Computed values

According to DFT-r2SCAN, a Zn atom (bonded to 4 O; 3.04 Å from the defect) at an O vacancy holding one H (charge -1; as H on metal; the missing O was bonded to 2 In and 1 Ga; nearest metals Ga at 2.0 Å, In at 2.6 Å, In at 2.9 Å, Ga at 2.9 Å and Zn at 3.3 Å) in a-InGaZnO<sub>4</sub> (low density, 5.53 g/cc) (remark: not checked against measurements; a learned potential made the glass; metals trap two of the electrons, and in HSE06 such forms are almost never as stable as charge +1; without the cell's charged background, about 0.2 eV higher per unit of positive charge; with the core hole its sign may differ) has a Zn 1s binding energy shift in the initial-state approximation, relative to the Zn mean in the pristine film of -0.06 eV and an initial-state Zn 1s core-level binding energy shift relative to the same atom in the defect-free structure of -0.08 eV.